Crystal  Case  Method  Remark  IR intensity per cell with the field normal to the surface [km/mol]
Si(100)-(2×1), with one H on each dimer atom  band of the Si-H stretch of SiH bonded to three Si (one mode per cell) at the reacting site after the step Si-H* + HfI4 → Si-HfI3* + HI, 1.2 nm² cell  r2SCAN+rVV10  not checked against measurements; this method's intensities are noisy on Si and Ge, and weak ones by twofold or more; the product may have lower forms  5.9
α-cristobalite SiO2(101) with 4.9 NH2 per nm²  band of the Si-N stretch of NH2 bonded to Si (mixed with the motion of the slab's own bonds; rock of NH2 bonded to Si; 2 modes per cell) at the reacting site before the step N-H* + HfCl4 → N-HfCl3* + HCl, 1.6 nm² cell  rev-vdW-DF2  not checked against measurements; one of several forms of this termination  69